{"formula": "Na2TaVS4", "sg": "P-62m", "xc": "HSE06", "energy relative to the P-6m2 order [meV/atom]": -6.728}
{"formula": "RuTiO4", "sg": "C2/m", "xc": "PBEsol", "magnetic moment [μB per atom]": 0.33}
{"formula": "PtCo3B2", "sg": "Fmm2", "xc": "PBEsol", "magnetic moment [μB per atom]": 0.47}
{"formula": "AgCrTa2", "sg": "P4/mmm", "xc": "PBEsol", "density of states within about 0.2 eV of the Fermi level [states/eV per atom]": 0.892, "mean Fermi velocity [10⁵ m/s]": 2.831}